Simulation summary

We ran r2SCAN on rescaled RPBE geometries on N trapped at a vacancy in cubic Ni [No. 225] (FM state, N 5-fold coordinated to Ni) (remark: not checked against measurements; this functional tends to overestimate metals' moments) and found that its binding energy of interstitial N to the vacancy (positive if they attract, without zero-point energy) is 0.51 eV and its binding energy of interstitial N to the vacancy (positive if they attract, with zero-point energy from RPBE) is 0.51 eV.
When N trapped at a vacancy in Zr [P63/mmc] (N next to 5 Zr) is calculated with r2SCAN+rVV10 on rescaled r2SCAN geometries (remark: not checked against measurements; a site further from the vacancy may bind it more), the binding energy of interstitial N to the vacancy (positive if they attract, without zero-point energy) is -0.55 eV and the binding energy of interstitial N to the vacancy (positive if they attract, with zero-point energy from r2SCAN) is -0.54 eV.